Calculations on Yb on Ca's site in CaZn2As2 (P-3m1) with r²SCAN with HSE06 band edges yield a (+/0) charge transition level above the VBM of 0.82 eV and a donor ionization energy (+/0) of 0.47 eV. With HSE06, we obtain for Se vacancy in SbAsTeSe2 (R3m) (site 3a at 0 0 0.39) (remark: further charges may be stable) a (2+/+) charge transition level above the VBM of 0.48 eV, a (2+/+) charge transition level below the CBM of 0.00 eV, a (+/0) charge transition level above the VBM of 0.48 eV and a donor ionization energy (+/0) of 0.00 eV. With HSE06, we obtain for Na on Zn's site in RbNaZn2P2 (P-3m1) (remark: further charges may be stable) an acceptor ionization energy (0/-) of 0.47 eV and a (0/-) charge transition level below the CBM of 1.15 eV. With HSE06, we obtain for a vacant F site (Va_F) in Al2Ba3F12 (Pnnm) (4g site at (0.04, 0.86, 0)) a (+/0) charge transition level above the VBM of 7.22 eV, a donor ionization energy (+/0) of 2.00 eV, an acceptor ionization energy (0/-) of 8.44 eV and a (0/-) charge transition level below the CBM of 0.77 eV.